First-principles data

Q: What does r2SCAN meta-GGA give for the (11-20) face of TiPd₄Al₃ (R-3m) (8.7 Å film)?
A: The work function is 4.59 eV.

Task: estimate the DFT (PBEsol) result for a (100)-oriented slab of SrAg₂GaS₄ (about 10 Å thick (on the ordered crystal's own axes)).
Answer: work function 5.97 eV

Task: estimate the MS-PBEl result for the (110) face of Sc₂PtPd (Fm-3m) (6.9 Å film).
Answer: work function 3.60 eV

Task: estimate the r2SCAN meta-GGA result for the (10-10) face of TiRhAs (P-62m) (22.3 Å film).
Answer: work function 3.90 eV

Task: estimate the HSE06 hybrid DFT result for the (001) surface of MnAlSi (P4/nmm) (5.7 Å film) (remark: doubtful).
Answer: work function 4.42 eV

Q: What does EV93 give for a sheet of WMoS3Se (Cm) (5 layers) (remark: doubtful)?
A: The work function is 5.30 eV.

Q: What does HSE06 hybrid DFT give for the (101) face of Ag₄Sn (I4/m) (10.6 Å film) (remark: doubtful)?
A: The work function is 4.00 eV.

Q: What does HSE06 hybrid DFT give for a (100)-oriented slab of Mn₂Pt₅Zn (about 8 Å thick ({110} on the underlying cubic axes), with Cr for the outermost Mn)?
A: The work function is 4.70 eV.